DFT results

r2SCAN run on β-Si₃N₄, Si-site vanadium, charge +1, atom: N with 2 Si at 1.77 Å and 1 V at 1.80 Å, 1.8 Å from the defect finished: Bader charge of N (ground state) = -1.87 e, change in the Bader charge of N (from the perfect crystal) = 0.44 e
r²SCAN on r²SCAN+rVV10 geometries run on Si(100)-(2×1), with one Cl on each dimer atom, N atom (in C8H24N4Zr; bonded to 2 C and Zr; one of 3 alike) of reacted Zr(NMe2)4 (split into C6H18ClN3Zr (with Cl from the slab, with no bond to the surface) and C2H6N (on Si)), coverage 0.85 per nm² (remark: other products may be lower) finished: Bader charge of N (ground state) = -1.30 e, Bader charge of N (with the core hole, counting its charge) = -1.21 e, adsorbate's gain of Bader electrons with the core hole (which overstates the charge transfer) = 0.16, range of the initial-state N 1s shifts over the like atoms (highest less lowest) = 0.35 eV